Computed values

Within r²SCAN, B₄N₂PAs (R3m, #160) (uniaxially strained by +2.4% along [112̄0]) is found to have an E(ε) − E(0) of 4.408 meV/atom and a uniaxial normal stress (compression negative) of 6.324 GPa. Within Stillinger-Weber (force field), ordered Cd₀.₅Hg₀.₅Se₀.₂₅S₀.₅Te₀.₂₅ (Pm, #6) (uniaxially strained by +1% along [010]) is found to have an E(ε) − E(0) of 0.541 meV/atom and a uniaxial normal stress (compression negative) of 0.591 GPa. Within PET-MAD-S 1.6 (machine-learned potential), NiAs-type TiSe (P6₃/mmc, #194) (biaxially strained by +2% in the (112̄0) plane, cell otherwise fixed) is found to have an E(ε) − E(0) of 11.76 meV/atom and an average of the two in-plane principal stresses (tension taken as positive) of 5.313 GPa. wurtzite ZnO (P6₃mc, #186) (biaxially strained by -3% in the (101̄0) plane, cell otherwise fixed) was studied in r²SCAN, where its E(ε) − E(0) equals 22.96 meV/atom and its average of the two in-plane principal stresses (tension taken as positive) equals -10.98 GPa. ordered In₀.₂Al₀.₈P (R3m, #160) (-0.5% (0001) biaxial strain) was studied in GFN1-xTB (tight binding), where its E(ε) − E(0) equals 0.498 meV/atom and its average of the two in-plane principal stresses (tension taken as positive) equals -0.711 GPa. RbAg2RhF6 (R-3) (-0.8% biaxial strain in the (11-20) plane) was studied in GGA-PBEsol, where its E(ε) − E(0) equals 0.271 meV/atom and its average of the two in-plane principal stresses (tension taken as positive) equals -0.330 GPa. ordered Ga₀.₈Al₀.₂P₀.₄As₀.₆ (R3m, #160) (+3% (0001) biaxial strain) was studied in GGA-PBEsol, where its E(ε) − E(0) equals 19.75 meV/atom and its average of the two in-plane principal stresses (tension taken as positive) equals 4.626 GPa. Within MACE-MPA-0 (machine-learned potential), Ba2LaTaO6 (R-3) (+0.8% uniaxial strain along [1-100]) (remark: doubtful: the cells may differ in a second way, such as a distortion that only some of them made, so their differences needn't come from the stated change) is found to have an E(ε) − E(0) of -0.403 meV/atom and a uniaxial normal stress (compression negative) of 0.641 GPa. Mg3ZnO4 (C2/m) (+0.8% biaxial strain in the (010) plane) was studied in PET-OMat-S (machine-learned potential), where its E(ε) − E(0) equals 1.345 meV/atom and its average of the two in-plane principal stresses (tension taken as positive) equals 2.684 GPa. CrB-type ZrSi (+1% (010) biaxial strain) was studied in MACE-MPA-0 (machine-learned potential), where its E(ε) − E(0) equals 3.885 meV/atom and its average of the two in-plane principal stresses (tension taken as positive) equals 3.422 GPa. Within rev-vdW-DF2, α-PbO2-type SnO₂ ([010], [100] shear strain component = +3.6%) is found to have an E(ε) − E(0) of 5.086 meV/atom and a shear stress σs of 3.597 GPa. Within r2SCAN+D3(BJ), ordered HgTeSe₁.₅S₀.₅ (Cm, #8) (+1.5% (001) biaxial strain) is found to have an E(ε) − E(0) of 3.815 meV/atom and an average of the two in-plane principal stresses (tension taken as positive) of 1.463 GPa. ordered AgAlS₀.₅Se₁.₅ (C2, #5) (uniaxially strained by +2.4% along [100]) was studied in PET-OMAD-S (machine-learned potential), where its E(ε) − E(0) equals 1.771 meV/atom and its uniaxial normal stress (compression negative) equals 1.050 GPa. Within GGA-PBEsol, Ga₂Se₂Te (I4₁md, #109) (uniaxially strained by -3% along [001]) is found to have an E(ε) − E(0) of 3.015 meV/atom and a uniaxial normal stress (compression negative) of -1.155 GPa. Pb₃Mg₂S₅ (R3̄m, #166) (uniaxially strained by +1% along [11̄00]) was studied in r2SCAN+rVV10, where its E(ε) − E(0) equals 0.496 meV/atom and its uniaxial normal stress (compression negative) equals 0.700 GPa. Within GGA-PBEsol, MgLu2GeO6 (R3) (+2.4% biaxial strain in the (0001) plane, other dimensions held) is found to have an E(ε) − E(0) of 16.48 meV/atom and an average of the two in-plane principal stresses (tension taken as positive) of 9.419 GPa. Within PET-OMat-S (machine-learned potential), HfTi2V6Mn3 (Immm) (-2.4% biaxial strain in the (001) plane) is found to have an E(ε) − E(0) of 15.47 meV/atom and an average of the two in-plane principal stresses (tension taken as positive) of -7.643 GPa. wurtzite ZnSe (under uniaxial strain of +1% in the [112̄0] direction, other dimensions fixed) was studied in GGA-PBEsol, where its E(ε) − E(0) equals 0.583 meV/atom and its uniaxial normal stress (compression negative) equals 1.029 GPa. B3 BeTe (under uniaxial strain of -2.25% in the [110] direction, other dimensions fixed) was studied in GFN1-xTB (tight binding), where its E(ε) − E(0) equals 6.162 meV/atom and its uniaxial normal stress (compression negative) equals -4.178 GPa. Within r²SCAN, NiTiGe (Pnma, #62) (uniaxially strained by +1% along [010]) is found to have an E(ε) − E(0) of 0.786 meV/atom and a uniaxial normal stress (compression negative) of 1.851 GPa. Within PET-OMat-S (machine-learned potential), HfCdN₂ (R3̄m, #166) (+0.8% (0001) biaxial strain) is found to have an E(ε) − E(0) of 2.074 meV/atom and an average of the two in-plane principal stresses (tension taken as positive) of 3.212 GPa. Within LDA, ZnInTlSiTe₄ (I222, #23) (uniaxially strained by +1.5% along [100]) is found to have an E(ε) − E(0) of 1.099 meV/atom and a uniaxial normal stress (compression negative) of 0.909 GPa. Within vdW-DF3-opt2, Ge₄RuP₄ (P1, #1) (-1.5% (001) biaxial strain) is found to have an E(ε) − E(0) of 5.697 meV/atom and an average of the two in-plane principal stresses (tension taken as positive) of -3.351 GPa. Within GGA-PBEsol, stannite CdCu₂GeSe₄ (uniaxially strained by +0.8% along [100]) is found to have an E(ε) − E(0) of 0.182 meV/atom and a uniaxial normal stress (compression negative) of 0.329 GPa.